Relaxed structures from a DFT study of Cr at the Σ13 (431)[-111] symmetric tilt grain boundary in bcc Mo

They can include metastable forms and reference structures, such as a clean host or a free molecule. Learned potentials proposed many of the starting structures, and made any amorphous part.

A periodic cell (CrMo159), relaxed in r2SCAN with the first 24 atoms held:
160
Lattice="10.9146 0 0 -4.5478 9.2756 0 0 0 25.2111" pbc="T T T"
Mo 1.447 1.663 0.618
Mo 4.175 1.663 0.618
Mo 6.904 1.663 0.618
Mo 9.633 1.663 0.618
Mo -2.049 4.208 0.898
Mo 0.68 4.208 0.898
Mo 3.409 4.208 0.898
Mo 6.138 4.208 0.898
Mo -2.865 6.838 1.715
Mo -0.137 6.838 1.715
Mo 2.592 6.838 1.715
Mo 5.321 6.838 1.715
Mo -0.591 2.2 23.496
Mo 2.138 2.2 23.496
Mo 4.866 2.2 23.496
Mo 7.595 2.2 23.496
Mo -4.323 8.845 24.313
Mo -1.594 8.845 24.313
Mo 1.135 8.845 24.313
Mo 3.864 8.845 24.313
Mo -0.827 6.301 24.593
Mo 1.902 6.301 24.593
Mo 4.63 6.301 24.593
Mo 7.359 6.301 24.593
Mo -3.894 9.244 2.334
Mo -1.166 9.244 2.335
Mo 1.563 9.244 2.335
Mo 4.292 9.244 2.335
Mo -0.266 2.518 2.947
Mo 2.463 2.519 2.948
Mo 5.191 2.519 2.947
Mo 7.92 2.519 2.947
Mo -1.123 4.977 3.461
Mo 1.605 4.977 3.462
Mo 4.334 4.977 3.461
Mo 7.063 4.977 3.461
Mo -2.055 7.48 4.167
Mo 0.673 7.48 4.167
Mo 3.402 7.48 4.167
Mo 6.13 7.48 4.166
Mo 1.58 0.709 4.783
Mo 4.308 0.709 4.784
Mo 7.037 0.709 4.783
Mo 9.766 0.709 4.783
Mo 0.658 3.212 5.387
Mo 3.385 3.212 5.387
Mo 6.113 3.212 5.387
Mo 8.843 3.212 5.386
Mo -0.223 5.698 5.979
Mo 2.505 5.699 5.98
Mo 5.233 5.698 5.98
Mo 7.963 5.698 5.979
Mo -3.886 8.21 6.648
Mo -1.158 8.211 6.648
Mo 1.569 8.211 6.649
Mo 4.299 8.209 6.648
Mo -0.218 1.421 7.242
Mo 2.507 1.424 7.245
Mo 5.235 1.423 7.245
Mo 7.966 1.421 7.241
Mo -1.139 3.921 7.844
Mo 7.043 3.925 7.844
Mo 1.586 3.924 7.852
Mo 4.31 3.928 7.85
Mo -2.054 6.429 8.458
Mo 0.675 6.427 8.46
Mo 3.397 6.424 8.464
Mo 6.13 6.429 8.459
Mo -2.987 8.937 9.165
Mo -0.262 8.937 9.169
Mo 2.472 8.933 9.161
Mo 5.202 8.934 9.159
Mo 0.72 2.121 9.704
Mo 3.42 2.123 9.688
Mo 6.158 2.119 9.679
Mo 8.895 2.114 9.675
Mo 2.486 4.638 10.337
Mo -0.206 4.66 10.296
Mo 5.231 4.666 10.291
Mo 7.974 4.663 10.288
Mo -1.248 7.076 10.895
Mo 1.483 7.068 10.901
Mo 4.211 7.067 10.9
Mo 6.942 7.075 10.897
Mo 5.212 0.433 11.716
Mo 7.948 0.428 11.715
Mo 10.689 0.437 11.728
Mo 2.478 0.496 11.766
Cr 1.722 2.945 11.964
Mo -0.974 2.969 11.989
Mo 4.412 2.971 11.987
Mo 7.177 2.97 11.992
Mo -3.278 7.603 13.224
Mo -0.551 7.612 13.217
Mo 2.182 7.612 13.223
Mo 4.909 7.607 13.227
Mo 2.935 5.053 13.447
Mo 0.244 5.044 13.455
Mo 5.678 5.065 13.497
Mo 8.408 5.061 13.493
Mo 1.059 2.44 14.221
Mo 3.748 2.426 14.298
Mo 6.485 2.433 14.312
Mo 9.231 2.436 14.309
Mo 2.06 0.029 14.92
Mo 4.791 0.023 14.926
Mo 7.521 0.03 14.93
Mo 10.253 0.036 14.927
Mo -1.557 6.745 15.535
Mo 1.17 6.746 15.533
Mo 3.896 6.754 15.542
Mo 6.625 6.753 15.543
Mo -0.697 4.285 16.04
Mo 2.022 4.291 16.032
Mo 4.747 4.298 16.043
Mo 7.481 4.293 16.051
Mo 0.228 1.792 16.742
Mo 2.947 1.792 16.745
Mo 5.677 1.791 16.753
Mo 8.409 1.791 16.754
Mo -3.408 8.563 17.371
Mo -0.681 8.561 17.369
Mo 2.048 8.562 17.373
Mo 4.778 8.564 17.372
Mo -2.484 6.057 17.971
Mo 0.244 6.056 17.97
Mo 2.97 6.057 17.971
Mo 5.699 6.059 17.974
Mo -1.605 3.572 18.562
Mo 1.122 3.571 18.559
Mo 3.849 3.572 18.561
Mo 6.578 3.572 18.564
Mo 2.055 1.06 19.233
Mo 4.782 1.06 19.234
Mo 7.513 1.061 19.236
Mo 10.242 1.062 19.232
Mo -1.612 7.848 19.827
Mo 1.116 7.848 19.826
Mo 3.846 7.849 19.827
Mo 6.574 7.849 19.826
Mo -0.69 5.344 20.428
Mo 2.038 5.344 20.427
Mo 4.766 5.345 20.429
Mo 7.496 5.345 20.429
Mo 0.224 2.842 21.044
Mo 2.953 2.842 21.044
Mo 5.681 2.843 21.046
Mo 8.411 2.842 21.045
Mo 1.154 0.339 21.75
Mo 3.883 0.339 21.751
Mo 6.612 0.339 21.752
Mo 9.341 0.339 21.752
Mo -2.537 7.156 22.263
Mo 0.192 7.156 22.263
Mo 2.92 7.156 22.264
Mo 5.649 7.156 22.264
Mo -1.617 4.606 22.877
Mo 1.112 4.606 22.877
Mo 3.84 4.607 22.877
Mo 6.569 4.606 22.877

A periodic cell (CrMo159, net moment 0.3 μB), relaxed in r2SCAN with the first 24 atoms held:
160
Lattice="10.9146 0 0 -4.5478 9.2756 0 0 0 25.2111" pbc="T T T"
Mo 1.447 1.663 0.618
Mo 4.175 1.663 0.618
Mo 6.904 1.663 0.618
Mo 9.633 1.663 0.618
Mo -2.049 4.208 0.898
Mo 0.68 4.208 0.898
Mo 3.409 4.208 0.898
Mo 6.138 4.208 0.898
Mo -2.865 6.838 1.715
Mo -0.137 6.838 1.715
Mo 2.592 6.838 1.715
Mo 5.321 6.838 1.715
Mo -0.591 2.2 23.496
Mo 2.138 2.2 23.496
Mo 4.866 2.2 23.496
Mo 7.595 2.2 23.496
Mo -4.323 8.845 24.313
Mo -1.594 8.845 24.313
Mo 1.135 8.845 24.313
Mo 3.864 8.845 24.313
Mo -0.827 6.301 24.593
Mo 1.902 6.301 24.593
Mo 4.63 6.301 24.593
Mo 7.359 6.301 24.593
Mo -3.892 9.243 2.333
Mo -1.164 9.243 2.333
Mo 1.565 9.243 2.333
Mo 4.294 9.243 2.333
Mo -0.264 2.516 2.945
Mo 2.464 2.516 2.945
Mo 5.193 2.516 2.945
Mo 7.922 2.517 2.945
Mo -1.122 4.975 3.458
Mo 1.607 4.975 3.458
Mo 4.336 4.975 3.458
Mo 7.064 4.975 3.458
Mo -2.053 7.476 4.165
Mo 0.675 7.476 4.164
Mo 3.404 7.476 4.164
Mo 6.133 7.477 4.164
Mo 1.582 0.705 4.78
Mo 4.311 0.704 4.78
Mo 7.039 0.704 4.781
Mo 9.768 0.705 4.78
Mo 0.66 3.207 5.381
Mo 3.387 3.207 5.38
Mo 6.116 3.207 5.382
Mo 8.845 3.207 5.38
Mo -0.22 5.692 5.975
Mo 2.508 5.693 5.974
Mo 5.235 5.694 5.974
Mo 7.964 5.694 5.974
Mo -3.883 8.205 6.644
Mo -1.153 8.202 6.646
Mo 1.575 8.203 6.645
Mo 4.302 8.203 6.646
Mo -0.215 1.416 7.236
Mo 2.514 1.415 7.238
Mo 5.241 1.414 7.239
Mo 7.969 1.414 7.238
Mo -1.139 3.918 7.835
Mo 4.311 3.919 7.839
Mo 7.046 3.919 7.837
Mo 1.599 3.922 7.85
Mo -2.051 6.423 8.455
Mo 0.685 6.412 8.454
Mo 3.397 6.407 8.462
Mo 6.13 6.423 8.452
Mo -2.983 8.931 9.16
Mo -0.249 8.919 9.165
Mo 2.473 8.915 9.164
Mo 5.201 8.924 9.159
Mo 0.713 2.122 9.664
Mo 3.431 2.127 9.667
Mo 6.162 2.11 9.667
Mo 8.894 2.112 9.668
Cr 2.512 4.644 10.216
Mo -0.191 4.659 10.268
Mo 5.217 4.66 10.267
Mo 7.97 4.663 10.278
Mo 1.5 6.998 10.894
Mo 4.194 7.029 10.895
Mo -1.24 7.066 10.893
Mo 6.937 7.063 10.894
Mo 2.485 0.449 11.716
Mo 5.215 0.425 11.709
Mo 7.943 0.421 11.705
Mo 10.685 0.441 11.716
Mo 1.742 3.06 11.943
Mo -1 2.984 11.983
Mo 4.436 2.988 11.975
Mo 7.172 2.971 11.985
Mo -3.282 7.614 13.22
Mo -0.556 7.617 13.221
Mo 2.168 7.616 13.215
Mo 4.903 7.618 13.218
Mo 0.199 5.069 13.517
Mo 2.941 5.077 13.478
Mo 5.67 5.076 13.488
Mo 8.393 5.068 13.499
Mo 1.039 2.442 14.286
Mo 3.755 2.439 14.307
Mo 6.484 2.437 14.314
Mo 9.218 2.438 14.313
Mo 2.055 0.037 14.926
Mo 4.783 0.034 14.931
Mo 7.513 0.033 14.932
Mo 10.242 0.035 14.929
Mo -1.573 6.761 15.547
Mo 1.159 6.756 15.543
Mo 3.885 6.756 15.538
Mo 6.615 6.76 15.543
Mo 4.741 4.3 16.05
Mo -0.714 4.297 16.054
Mo 2.015 4.298 16.05
Mo 7.471 4.3 16.053
Mo 0.218 1.796 16.753
Mo 2.943 1.796 16.755
Mo 5.674 1.796 16.759
Mo 8.403 1.795 16.759
Mo -3.416 8.569 17.376
Mo -0.687 8.568 17.375
Mo 2.042 8.567 17.375
Mo 4.771 8.568 17.376
Mo -2.494 6.063 17.977
Mo 0.235 6.063 17.977
Mo 2.964 6.063 17.977
Mo 5.691 6.064 17.976
Mo -1.613 3.576 18.568
Mo 1.116 3.576 18.567
Mo 3.844 3.576 18.567
Mo 6.572 3.576 18.568
Mo 2.05 1.064 19.238
Mo 4.778 1.064 19.239
Mo 7.508 1.063 19.239
Mo 10.236 1.064 19.238
Mo -1.617 7.852 19.831
Mo 1.111 7.852 19.831
Mo 3.84 7.852 19.831
Mo 6.569 7.852 19.83
Mo -0.695 5.348 20.433
Mo 2.034 5.348 20.432
Mo 4.763 5.348 20.432
Mo 7.491 5.348 20.433
Mo 0.221 2.844 21.049
Mo 2.95 2.845 21.048
Mo 5.678 2.845 21.048
Mo 8.407 2.845 21.048
Mo 1.152 0.34 21.753
Mo 3.88 0.34 21.754
Mo 6.609 0.34 21.754
Mo 9.338 0.34 21.753
Mo -2.54 7.157 22.266
Mo 0.189 7.157 22.266
Mo 2.918 7.157 22.266
Mo 5.646 7.158 22.266
Mo -1.619 4.607 22.879
Mo 1.11 4.607 22.879
Mo 3.838 4.607 22.879
Mo 6.567 4.607 22.879

A periodic cell (CrMo159, net moment 0.5 μB), relaxed in r2SCAN with the first 24 atoms held:
160
Lattice="10.9146 0 0 -4.5478 9.2756 0 0 0 25.2111" pbc="T T T"
Mo 1.447 1.663 0.618
Mo 4.175 1.663 0.618
Mo 6.904 1.663 0.618
Mo 9.633 1.663 0.618
Mo -2.049 4.208 0.898
Mo 0.68 4.208 0.898
Mo 3.409 4.208 0.898
Mo 6.138 4.208 0.898
Mo -2.865 6.838 1.715
Mo -0.137 6.838 1.715
Mo 2.592 6.838 1.715
Mo 5.321 6.838 1.715
Mo -0.591 2.2 23.496
Mo 2.138 2.2 23.496
Mo 4.866 2.2 23.496
Mo 7.595 2.2 23.496
Mo -4.323 8.845 24.313
Mo -1.594 8.845 24.313
Mo 1.135 8.845 24.313
Mo 3.864 8.845 24.313
Mo -0.827 6.301 24.593
Mo 1.902 6.301 24.593
Mo 4.63 6.301 24.593
Mo 7.359 6.301 24.593
Mo -3.892 9.246 2.333
Mo -1.164 9.246 2.333
Mo 1.564 9.246 2.333
Mo 4.293 9.246 2.333
Mo -0.264 2.523 2.945
Mo 2.465 2.523 2.946
Mo 5.193 2.523 2.946
Mo 7.922 2.523 2.945
Mo -1.12 4.982 3.46
Mo 1.608 4.982 3.461
Mo 4.337 4.982 3.46
Mo 7.065 4.981 3.46
Mo -2.052 7.485 4.165
Mo 0.676 7.485 4.164
Mo 3.405 7.485 4.163
Mo 6.133 7.485 4.164
Mo 1.583 0.716 4.779
Mo 4.312 0.716 4.779
Mo 7.041 0.716 4.78
Mo 9.769 0.717 4.779
Mo 0.661 3.221 5.384
Mo 3.388 3.22 5.384
Mo 6.117 3.22 5.384
Mo 8.848 3.221 5.383
Mo -0.217 5.708 5.979
Mo 2.508 5.708 5.976
Mo 5.236 5.707 5.977
Mo 7.967 5.707 5.975
Mo -3.882 8.22 6.641
Mo -1.153 8.22 6.642
Mo 1.575 8.221 6.644
Mo 4.303 8.221 6.643
Mo -0.213 1.434 7.237
Mo 2.517 1.433 7.239
Mo 5.243 1.432 7.238
Mo 7.972 1.433 7.237
Mo -1.134 3.94 7.844
Mo 1.594 3.942 7.85
Mo 4.316 3.939 7.848
Mo 7.05 3.936 7.841
Mo -2.046 6.442 8.453
Mo 0.684 6.448 8.465
Mo 3.399 6.447 8.456
Mo 6.135 6.441 8.453
Mo -2.979 8.945 9.155
Mo -0.241 8.937 9.161
Mo 2.468 8.934 9.168
Mo 5.206 8.945 9.152
Mo 0.713 2.132 9.672
Mo 3.437 2.127 9.674
Mo 6.167 2.124 9.67
Mo 8.899 2.129 9.67
Mo -0.194 4.704 10.296
Mo 2.501 4.721 10.309
Mo 5.239 4.68 10.285
Mo 7.978 4.68 10.285
Cr 1.507 7.118 10.833
Mo -1.213 7.09 10.877
Mo 4.195 7.09 10.884
Mo 6.947 7.084 10.888
Mo 2.499 0.424 11.71
Mo 5.232 0.409 11.712
Mo 7.948 0.423 11.702
Mo 10.681 0.426 11.712
Mo -1.003 2.974 11.989
Mo 1.727 2.977 11.992
Mo 4.451 2.97 11.99
Mo 7.179 2.972 11.988
Mo 2.163 7.543 13.141
Mo -3.271 7.593 13.217
Mo -0.538 7.582 13.206
Mo 4.899 7.586 13.212
Mo 0.208 5.035 13.522
Mo 2.946 5.036 13.523
Mo 8.398 5.049 13.508
Mo 5.676 5.051 13.509
Mo 1.031 2.413 14.317
Mo 3.762 2.417 14.318
Mo 6.488 2.411 14.314
Mo 9.214 2.409 14.312
Mo 2.062 0.009 14.927
Mo 4.788 0.002 14.915
Mo 10.239 0.007 14.923
Mo 2.952 9.266 14.895
Mo -1.571 6.739 15.545
Mo 1.16 6.737 15.534
Mo 3.879 6.741 15.535
Mo 6.614 6.74 15.543
Mo -0.714 4.278 16.058
Mo 2.015 4.278 16.064
Mo 4.746 4.28 16.06
Mo 7.473 4.279 16.057
Mo 0.215 1.774 16.759
Mo 2.947 1.774 16.759
Mo 5.676 1.772 16.756
Mo 8.4 1.772 16.754
Mo -0.686 8.549 17.373
Mo 2.041 8.549 17.366
Mo -3.417 8.55 17.374
Mo 4.766 8.551 17.368
Mo -2.494 6.047 17.977
Mo 0.235 6.048 17.976
Mo 2.962 6.049 17.976
Mo 5.691 6.049 17.975
Mo -1.613 3.56 18.568
Mo 1.115 3.561 18.57
Mo 3.845 3.561 18.569
Mo 6.574 3.56 18.569
Mo 2.05 1.05 19.239
Mo 4.779 1.05 19.238
Mo 7.507 1.05 19.237
Mo 10.235 1.05 19.238
Mo -1.617 7.84 19.83
Mo 1.112 7.841 19.829
Mo 3.839 7.841 19.828
Mo 6.567 7.841 19.829
Mo -0.695 5.338 20.433
Mo 2.034 5.338 20.432
Mo 4.762 5.338 20.432
Mo 7.49 5.338 20.432
Mo 0.221 2.836 21.049
Mo 2.95 2.836 21.049
Mo 5.679 2.836 21.048
Mo 8.407 2.836 21.048
Mo 1.151 0.334 21.754
Mo 3.88 0.334 21.754
Mo 6.608 0.334 21.754
Mo 9.337 0.334 21.754
Mo -2.54 7.152 22.265
Mo 0.189 7.152 22.265
Mo 2.917 7.152 22.265
Mo 5.646 7.152 22.265
Mo -1.618 4.604 22.879
Mo 1.111 4.604 22.88
Mo 3.839 4.604 22.879
Mo 6.568 4.604 22.879

A periodic cell (CrMo159), relaxed in r2SCAN with the first 24 atoms held:
160
Lattice="10.9146 0 0 -4.5478 9.2756 0 0 0 25.2111" pbc="T T T"
Mo 1.447 1.663 0.618
Mo 4.175 1.663 0.618
Mo 6.904 1.663 0.618
Mo 9.633 1.663 0.618
Mo -2.049 4.208 0.898
Mo 0.68 4.208 0.898
Mo 3.409 4.208 0.898
Mo 6.138 4.208 0.898
Mo -2.865 6.838 1.715
Mo -0.137 6.838 1.715
Mo 2.592 6.838 1.715
Mo 5.321 6.838 1.715
Mo -0.591 2.2 23.496
Mo 2.138 2.2 23.496
Mo 4.866 2.2 23.496
Mo 7.595 2.2 23.496
Mo -4.323 8.845 24.313
Mo -1.594 8.845 24.313
Mo 1.135 8.845 24.313
Mo 3.864 8.845 24.313
Mo -0.827 6.301 24.593
Mo 1.902 6.301 24.593
Mo 4.63 6.301 24.593
Mo 7.359 6.301 24.593
Mo -3.893 9.244 2.333
Mo -1.165 9.244 2.333
Mo 1.564 9.244 2.333
Mo 4.293 9.244 2.333
Mo -0.265 2.518 2.945
Mo 2.463 2.518 2.945
Mo 5.192 2.518 2.945
Mo 7.921 2.518 2.945
Mo -1.122 4.976 3.458
Mo 1.606 4.976 3.458
Mo 4.335 4.977 3.458
Mo 7.064 4.976 3.459
Mo -2.054 7.479 4.164
Mo 0.674 7.479 4.164
Mo 3.404 7.478 4.164
Mo 6.133 7.479 4.164
Mo 1.579 0.709 4.781
Mo 4.307 0.709 4.782
Mo 7.038 0.708 4.779
Mo 9.767 0.708 4.779
Mo 0.658 3.209 5.383
Mo 3.385 3.211 5.382
Mo 6.115 3.21 5.381
Mo 8.846 3.208 5.382
Mo -0.221 5.695 5.974
Mo 2.506 5.696 5.973
Mo 5.235 5.697 5.973
Mo 7.965 5.695 5.975
Mo -3.886 8.213 6.643
Mo -1.16 8.21 6.643
Mo 1.572 8.209 6.64
Mo 4.302 8.21 6.64
Mo 2.499 1.424 7.246
Mo 5.237 1.42 7.236
Mo 7.972 1.42 7.235
Mo -0.209 1.425 7.256
Mo -1.131 3.913 7.842
Mo 1.578 3.904 7.849
Mo 4.312 3.921 7.837
Mo 7.046 3.921 7.837
Mo -2.055 6.427 8.45
Mo 0.673 6.423 8.447
Mo 3.402 6.426 8.45
Mo 6.133 6.429 8.45
Mo -0.261 8.931 9.15
Mo 2.476 8.931 9.152
Mo 5.213 8.943 9.154
Mo -2.997 8.964 9.159
Cr 0.71 2.11 9.642
Mo 3.407 2.112 9.661
Mo 6.161 2.111 9.663
Mo 8.919 2.112 9.662
Mo -0.207 4.644 10.265
Mo 2.5 4.65 10.273
Mo 5.237 4.657 10.279
Mo 7.973 4.659 10.276
Mo -1.247 7.068 10.888
Mo 1.48 7.061 10.89
Mo 4.211 7.061 10.892
Mo 6.941 7.067 10.888
Mo 2.468 0.416 11.674
Mo 5.213 0.417 11.694
Mo 7.946 0.418 11.698
Mo 10.682 0.424 11.68
Mo -0.991 2.948 11.962
Mo 1.698 2.938 11.952
Mo 4.441 2.956 11.983
Mo 7.183 2.96 11.982
Mo -3.278 7.612 13.216
Mo -0.547 7.614 13.216
Mo 2.181 7.611 13.218
Mo 4.908 7.608 13.219
Mo 0.224 5.063 13.482
Mo 2.946 5.061 13.48
Mo 5.677 5.065 13.491
Mo 8.407 5.06 13.489
Mo 1.035 2.435 14.304
Mo 3.758 2.435 14.313
Mo 6.49 2.435 14.315
Mo 9.222 2.436 14.31
Mo 2.063 0.029 14.929
Mo 4.793 0.028 14.932
Mo 7.521 0.029 14.931
Mo 10.248 0.03 14.926
Mo -1.564 6.752 15.539
Mo 1.165 6.751 15.539
Mo 3.893 6.753 15.541
Mo 6.622 6.753 15.54
Mo -0.708 4.295 16.05
Mo 2.019 4.296 16.05
Mo 4.747 4.296 16.051
Mo 7.477 4.296 16.052
Mo 0.221 1.792 16.758
Mo 2.95 1.792 16.759
Mo 5.678 1.792 16.76
Mo 8.408 1.792 16.759
Mo -3.41 8.564 17.373
Mo -0.681 8.563 17.375
Mo 2.047 8.564 17.376
Mo 4.776 8.564 17.375
Mo -2.488 6.06 17.976
Mo 0.24 6.06 17.975
Mo 2.968 6.06 17.976
Mo 5.697 6.061 17.976
Mo -1.609 3.574 18.567
Mo 1.12 3.573 18.567
Mo 3.848 3.574 18.567
Mo 6.577 3.574 18.567
Mo 2.054 1.061 19.239
Mo 4.783 1.061 19.239
Mo 7.511 1.061 19.239
Mo 10.24 1.061 19.238
Mo -1.614 7.849 19.83
Mo 1.115 7.849 19.83
Mo 3.844 7.85 19.83
Mo 6.572 7.85 19.83
Mo -0.692 5.346 20.432
Mo 2.037 5.346 20.431
Mo 4.765 5.346 20.432
Mo 7.494 5.346 20.432
Mo 0.223 2.843 21.048
Mo 2.952 2.843 21.048
Mo 5.681 2.843 21.048
Mo 8.41 2.843 21.048
Mo 1.153 0.339 21.753
Mo 3.882 0.339 21.753
Mo 6.611 0.339 21.754
Mo 9.339 0.339 21.754
Mo -2.538 7.156 22.266
Mo 0.191 7.156 22.266
Mo 2.919 7.156 22.266
Mo 5.648 7.156 22.265
Mo -1.618 4.607 22.879
Mo 1.111 4.606 22.879
Mo 3.839 4.607 22.879
Mo 6.568 4.607 22.879

A periodic cell (CrMo159), relaxed in r2SCAN with the first 24 atoms held:
160
Lattice="10.9146 0 0 -4.5478 9.2756 0 0 0 25.2111" pbc="T T T"
Mo 1.447 1.663 0.618
Mo 4.175 1.663 0.618
Mo 6.904 1.663 0.618
Mo 9.633 1.663 0.618
Mo -2.049 4.208 0.898
Mo 0.68 4.208 0.898
Mo 3.409 4.208 0.898
Mo 6.138 4.208 0.898
Mo -2.865 6.838 1.715
Mo -0.137 6.838 1.715
Mo 2.592 6.838 1.715
Mo 5.321 6.838 1.715
Mo -0.591 2.2 23.496
Mo 2.138 2.2 23.496
Mo 4.866 2.2 23.496
Mo 7.595 2.2 23.496
Mo -4.323 8.845 24.313
Mo -1.594 8.845 24.313
Mo 1.135 8.845 24.313
Mo 3.864 8.845 24.313
Mo -0.827 6.301 24.593
Mo 1.902 6.301 24.593
Mo 4.63 6.301 24.593
Mo 7.359 6.301 24.593
Mo -3.894 9.243 2.332
Mo -1.165 9.243 2.331
Mo 1.564 9.243 2.331
Mo 4.292 9.243 2.332
Mo -0.266 2.518 2.944
Mo 2.463 2.518 2.945
Mo 5.191 2.517 2.945
Mo 7.92 2.517 2.945
Mo -1.124 4.976 3.458
Mo 1.605 4.976 3.458
Mo 4.333 4.976 3.458
Mo 7.062 4.976 3.458
Mo -2.055 7.478 4.162
Mo 0.674 7.478 4.162
Mo 3.4 7.478 4.163
Mo 6.128 7.479 4.165
Mo 1.579 0.707 4.777
Mo 4.31 0.705 4.778
Mo 7.037 0.706 4.779
Mo 9.763 0.708 4.778
Mo 0.656 3.21 5.379
Mo 3.386 3.208 5.381
Mo 6.114 3.209 5.38
Mo 8.842 3.211 5.379
Mo -0.223 5.698 5.973
Mo 2.505 5.698 5.974
Mo 5.231 5.696 5.974
Mo 7.961 5.695 5.972
Mo -3.89 8.207 6.639
Mo -1.156 8.208 6.638
Mo 4.289 8.211 6.648
Mo 1.578 8.214 6.658
Mo -0.224 1.418 7.231
Mo 2.509 1.417 7.232
Mo 5.245 1.409 7.237
Mo 7.957 1.405 7.243
Mo -1.145 3.923 7.835
Mo 1.586 3.924 7.836
Mo 4.316 3.919 7.838
Mo 7.04 3.917 7.837
Mo -2.057 6.427 8.447
Mo 0.68 6.439 8.447
Mo 6.125 6.427 8.446
Mo 3.391 6.446 8.45
Mo -2.988 8.927 9.145
Mo -0.234 8.928 9.14
Cr 2.461 8.935 9.134
Mo 5.169 8.926 9.139
Mo 0.697 2.108 9.661
Mo 3.433 2.109 9.66
Mo 6.168 2.071 9.655
Mo 8.876 2.095 9.657
Mo -0.22 4.663 10.28
Mo 2.508 4.67 10.28
Mo 5.235 4.663 10.278
Mo 7.961 4.655 10.28
Mo -1.242 7.068 10.884
Mo 1.494 7.101 10.862
Mo 4.2 7.094 10.87
Mo 6.938 7.07 10.885
Mo 2.484 0.414 11.688
Mo 5.221 0.404 11.665
Mo 7.937 0.397 11.652
Mo 10.666 0.413 11.689
Mo 7.175 2.949 11.983
Mo -1.013 2.955 11.985
Mo 1.721 2.961 11.985
Mo 4.453 2.957 11.98
Mo -3.272 7.611 13.216
Mo -0.541 7.61 13.213
Mo 2.187 7.61 13.209
Mo 4.911 7.612 13.213
Mo 0.222 5.067 13.492
Mo 2.951 5.066 13.495
Mo 5.679 5.067 13.49
Mo 8.409 5.067 13.49
Mo 1.034 2.435 14.318
Mo 3.764 2.437 14.318
Mo 6.493 2.438 14.32
Mo 9.221 2.435 14.32
Mo 2.066 0.028 14.931
Mo 4.795 0.029 14.928
Mo 7.522 0.028 14.929
Mo 10.251 0.027 14.931
Mo -1.562 6.755 15.541
Mo 1.166 6.755 15.541
Mo 3.895 6.755 15.54
Mo 6.623 6.755 15.541
Mo -0.708 4.298 16.056
Mo 2.021 4.298 16.055
Mo 4.75 4.298 16.056
Mo 7.478 4.298 16.055
Mo 0.224 1.793 16.763
Mo 2.952 1.793 16.762
Mo 5.68 1.793 16.762
Mo 8.409 1.792 16.762
Mo -3.409 8.565 17.376
Mo -0.68 8.565 17.375
Mo 2.049 8.565 17.375
Mo 4.777 8.565 17.376
Mo -2.487 6.062 17.977
Mo 0.241 6.062 17.977
Mo 2.97 6.062 17.977
Mo 5.698 6.062 17.977
Mo -1.608 3.575 18.569
Mo 1.121 3.575 18.57
Mo 3.849 3.575 18.569
Mo 6.578 3.575 18.57
Mo 2.055 1.062 19.241
Mo 4.784 1.062 19.241
Mo 7.512 1.062 19.241
Mo 10.241 1.062 19.241
Mo -1.613 7.85 19.831
Mo 1.116 7.85 19.831
Mo 3.844 7.85 19.831
Mo 6.573 7.85 19.831
Mo -0.691 5.347 20.433
Mo 2.037 5.347 20.433
Mo 4.766 5.347 20.433
Mo 7.495 5.347 20.433
Mo 0.224 2.844 21.049
Mo 2.953 2.844 21.05
Mo 5.681 2.844 21.049
Mo 8.41 2.844 21.05
Mo 1.154 0.339 21.754
Mo 3.883 0.339 21.754
Mo 6.611 0.339 21.754
Mo 9.34 0.339 21.754
Mo -2.538 7.157 22.267
Mo 0.191 7.156 22.266
Mo 2.92 7.156 22.266
Mo 5.648 7.157 22.266
Mo -1.617 4.607 22.88
Mo 1.111 4.607 22.88
Mo 3.84 4.607 22.88
Mo 6.569 4.607 22.88
